DFT (PBEsol) gives Ga3AsBi2 in I-4m2 (on the lattice of Ga3AsSb2) a theoretical VBM–CBM gap of 0.0 eV.

hybrid DFT (HSE06) gives Ir2CuPtAl4 in C222 a bulk modulus K of 203 GPa.

DFT (r2SCAN) predicts that PbHg2ZnTeS3 in Pmm2 has a mean separation ⟨d⟩ between sulfur and its 4 closest neighbors of 2.639 angstrom.

DFT (PBEsol) predicts that MgAl in Pmmm has a phonon-induced electrical resistivity parallel to the basal plane at 300 K of 4.220 uOhm cm, a ρph(300 K) along c of 4.824 uOhm cm, an EPC constant λ of 0.405 and an electronic mean free path ℓ at 300 K of 16.97 nm. In experiments on MgAl (phase not stated), the resistivity is 38 μΩ cm.

DFT (r2SCAN) predicts that Ta4CN in C2/m has an enthalpy of formation of -0.8 eV per atom.

DFT (PBEsol) gives BeCuAlSe3 in Cm a θD from the mean sound velocity of 333.2 K.

GW (G₀W₀@PBE) predicts that Li2TlAsI6 in R-3 (+2% uniaxial strain along [0001], other dimensions held) has a theoretical Eg (direct) of 3.066 eV.

HSE03+SOC gives CaScRh2 in P4/mmm a theoretical VBM–CBM gap of 0.0 eV.